Calculated properties

r²SCAN+rVV10 gives a free-standing (001) film of 6 cation layers cut from brookite (Pbca) TiO2 (indexed on a 9.2 × 5.4 × 5.1 Å cell, at +2% biaxial strain, bare) (remark: not checked against measurements) a bulk in-plane stress parallel to the 5.55 Å cell axis at the film's strain (negative if compressive) of 6.16 GPa, a transverse in-plane stress in an equally strained bulk crystal (⊥ to the cell's 5.55 Å side, tension taken as positive) of 5.79 GPa, a magnitude of the in-plane shear component of the bulk stress tensor at the same strain (x along the 5.55 Å cell vector) of 0.01 GPa, a surface stress component parallel to the 5.55 Å lattice vector (positive = tensile) of -1.37 N/m, a surface stress component perpendicular to the 5.55 Å axis (positive in tension) of -1.79 N/m and a magnitude of the surface stress fxy (x along the 5.55 Å cell edge) of 0.02 N/m.